Calculated properties

We ran ωB97M-V//ωB97X-D3(BJ) on the fragmentation of gaseous Sn(OH)4 into Sn(OH)3 and OH⁻ upon electron capture (remark: not checked against measurements) and found that its thermodynamic energy threshold E_thr at 0 K is 2.04 eV.
When an O atom (bonded to 2 In, 1 Ga and 1 Zn; 2.43 Å from the defect) at interstitial H (charge -1; as H on metal; nearest metals Zn at 1.8 Å, In at 1.9 Å, Zn at 2.5 Å, Ga at 2.8 Å and In at 3.1 Å) in InGaZnO4 in a low-density amorphous state at 5.53 g/cm³ is calculated with HSE06 on r2SCAN geometries (remark: such values missed their lab check; a learned potential made the glass; usually not the lowest form at this charge), the C_Q(¹⁷O) is 3.08 MHz.
When the elementary step cyclo[CCCH2CHCHCCHCH]* + O* -> cyclo[CCCHCHCCHCHCH]* + OH* on the Rh(111) surface is calculated with r2SCAN+rVV10//rev-vdW-DF2 (remark: the same calculation in rev-vdW-DF2 missed its lab check; the slab's lower magnetic state isn't used), the activation barrier from reactants adsorbed at infinite separation is 1.30 eV.
When F atom elimination from OsO2F upon gas-phase electron capture to leave the OsO2⁻ anion is calculated with PBE0-D3(BJ)//ωB97X-D3(BJ) (remark: not checked against measurements), the thermodynamic energy threshold E_thr at 0 K is 2.15 eV.
We ran a collision-limit estimate on PBE0-D3(BJ) on the gas-phase reaction PMe2(SMe) → PMe2 + SMe (remark: not checked against measurements) and found that its upper-bound log10 k(p→∞) at 200 °C, with k in s⁻¹ is -11.7, its upper-bound log10 k(p→∞) at 300 °C, with k in s⁻¹ is -6.4 and its upper-bound log10 k(p→∞) at 400 °C, with k in s⁻¹ is -2.7.
We ran LDA on anatase-phase TiO2 in which tin replaces 1 of the titanium atoms in 8 formula units ((001) film coherently strained by -2% in plane, P-42m, crystal frame of undistorted anatase with a ≤ b) (remark: the same calculation in r2SCAN+rVV10 missed its lab check; its symmetry isn't settled; r2SCAN+rVV10 missed a lab check of how strain shifts anatase's soft mode) and found that its frequency of the soft mode polarized along a is 260 cm⁻¹, its soft-mode frequency ωs in the b direction is 260 cm⁻¹, its ω_soft (E ∥ c) is 307 cm⁻¹, its relative contribution of the soft mode to the lattice dielectric constant along a is 0.40, its soft-mode share of the b-axis lattice permittivity is 0.40 and its soft-mode fraction of the ionic dielectric tensor component ε_ion,cc is 0.34.
When Ti on Hf's site next to a vacancy of O in monoclinic HfO2 (P21/c) (charge -2, spin 1, on the O site with 4 Hf at a mean 2.20 Å, about C1 symmetry, nucleus: Ti with 6 O at 2.13 to 2.29 Å, part of the defect and with the most spin) is calculated with DD-PBE0 on HSE06 geometries (remark: not checked against measurements; the sign means little, as η is near 1), the quadrupole coupling constant eQV_zz/h for titanium-47 is 19.7 MHz.
We ran r2SCAN ΔSCF on HSE06 geometries on a Hf atom (bonded to 6 O at 2.05 to 2.22 Å; 3.9 Å into the amorphous HfO2 from the SiO2/HfO2 interface nearest the channel's upper face) in a stack of HfO2/SiO2 on Si(001) (model 2) (remark: atoms' shifts narrowly missed their lab check; one small model of the interface; a final state kept from drawing electrons into an empty level; the frozen core made Hf's shifts 21% too large in test molecules) and found that its Hf 4f CLS vs. mean BE inside a-HfO2 is 0.01 eV.